DFT results

wurtzite magnesium telluride, (10-10) slab, t_film = 8.0 Å by DFT-LDA (remark: doubtful: it includes the strain energy of another functional's geometry) → E_surf 0.37 J m⁻²
ZrTiSi4 (F222), (110) slab, t_film = 4.3 Å by GGA-PBE (remark: doubtful: the cells may differ in a second way, such as a distortion that only some of them made, so their differences needn't come from the stated change) → E_surf 1.74 J m⁻²
hexagonal lithium peroxide (P6_3/mmc), (11-20) slab, t_film = 7.9 Å by GGA-PBE → E_surf 0.85 J m⁻²
niobium phosphide (I4_1md), (110) slab, t_film = 7.0 Å by PET-OMat-S (machine-learned potential) → E_surf 2.15 J m⁻²
RuPdGe2 (Pmn2_1), (010) slab, t_film = 5.8 Å by MACE-MPA-0 (machine-learned potential) → E_surf 1.53 J m⁻²
galena (lead sulfide), (001) slab, t_film = 8.9 Å by DFT-LDA (remark: doubtful: it includes the strain energy of another functional's geometry) → E_surf 0.38 J m⁻²
NiCuAl2 (P4/mmm), (110) slab, t_film = 8.2 Å by GGA-PBE (remark: doubtful: it includes the strain energy of another functional's geometry) → E_surf 1.24 J m⁻²
alpha-CdSO4 (Pmn21), (100) surface, 9.8 Å film by r²SCAN+D3(BJ) → E_surf 0.62 J m⁻²
α-quartz GeO2 (P3121), (0001) surface, 7.6 Å film by GGA-PBEsol → E_surf 0.86 J m⁻²
WSiC2 (P3m1), (11-20) slab, t_film = 7.7 Å by PET-OMAD-S (machine-learned potential) → E_surf 2.11 J m⁻²
Ge2STe (R3m), (11-20) slab, t_film = 10.0 Å by GGA-PBE (remark: doubtful: it includes the strain energy of another functional's geometry) → E_surf 0.20 J m⁻²
TiNbRuAl2 (I4mm), (110) slab, t_film = 8.7 Å by DFT-LDA (remark: doubtful: it includes the strain energy of another functional's geometry) → E_surf 2.17 J m⁻²
RuIr (P4/mmm), (110) surface, 9.6 Å film by WC (remark: doubtful: it includes the strain energy of another functional's geometry) → E_surf 3.48 J m⁻²
rock-salt AlAs (Fm-3m), (001) surface, 15.9 Å film by GGA-PBE → E_surf 0.38 J m⁻²
B1 tantalum carbide, (001) slab, t_film = 8.9 Å by revPBE (remark: doubtful: it includes the strain energy of another functional's geometry) → E_surf 1.51 J m⁻² [observed: TaC (phase not stated): mean surface energy = 1.29 J/m² (1373 K)]
zinc-blende titanium carbide (F-43m), (110) slab, t_film = 11.7 Å by r²SCAN+rVV10 (remark: doubtful: it includes the strain energy of another functional's geometry) → E_surf 2.29 J m⁻² [observed: TiC (Fm-3m): mean surface energy = 1.19 J/m² (polycrystal)]
SnSi3C2Ge2 (P3m1), (11-20) slab, t_film = 9.1 Å by GGA-PBE → E_surf 0.68 J m⁻²
Zr2PbSi (Pmn2_1), (100) slab, t_film = 6.0 Å by MACE-MPA-0 (machine-learned potential) → E_surf 1.30 J m⁻²
PtCoO2 (R-3m), (11-20) surface, 8.6 Å film by PET-MAD-S 1.6 (machine-learned potential) → E_surf 2.14 J m⁻²
Ti2Pt2AlAs (Pmn2_1), (100) slab, t_film = 5.8 Å by PET-OMAD-S (machine-learned potential) (remark: doubtful: the cells may differ in a second way, such as a distortion that only some of them made, so their differences needn't come from the stated change) → E_surf 1.69 J m⁻²
Al5P2As2Sb (Imm2), (010) slab, t_film = 6.0 Å by GGA-PBEsol → E_surf 0.85 J m⁻²
FeNiSi2 (Pmn2_1), (010) slab, t_film = 5.3 Å by MACE-MPA-0 (machine-learned potential) → E_surf 2.46 J m⁻²
LaB5C (P4mm), (110) slab, t_film = 11.8 Å by PET-MAD-S 1.6 (machine-learned potential) → E_surf 2.07 J m⁻²
HfNbNO3 (P2_1), (100) slab, t_film = 14.9 Å by GGA-PBEsol → E_surf 1.37 J m⁻²
beta-Ga2O3 (C2/m), (100) surface, 6.0 Å film by MACE-MPA-0 (machine-learned potential) → E_surf 0.39 J m⁻²
NaCl-type chromium monotelluride, (001) slab, t_film = 17.2 Å by SevenNet-l3i5 (machine-learned potential) → E_surf 0.33 J m⁻²
Rh2Sn (Pnma), (010) slab, t_film = 4.2 Å by r²SCAN (remark: doubtful: it includes the strain energy of another functional's geometry) → E_surf 1.59 J m⁻²
Hf3TiNb2N6 (C2/m), (100) surface, 6.7 Å film by RPBE (remark: doubtful: it includes the strain energy of another functional's geometry) → E_surf 1.23 J m⁻²
B2 HfRu (Pm-3m), (110) surface, 11.3 Å film by r²SCAN (remark: doubtful: it includes the strain energy of another functional's geometry) → E_surf 2.52 J m⁻²
fluorite-type AuIn2, (110) slab, t_film = 11.6 Å by PET-OMat-S (machine-learned potential) → E_surf 0.50 J m⁻²
Ca3Hg2 (P4/mbm), (100) slab, t_film = 4.2 Å by GGA-PBE (remark: doubtful: it includes the strain energy of another functional's geometry) → E_surf 0.71 J m⁻²
AuCu3OS (R3m), (11-20) slab, t_film = 13.1 Å by GGA-PBE → E_surf 0.39 J m⁻²